Calculated properties

Task: estimate the MACE-MPA-0 (machine-learned potential) result for ScPb2TaO6 (space group Pmm2) ((001) in-plane biaxial strain of +1%).
Answer: atomic volume 14.3 Å^3/atom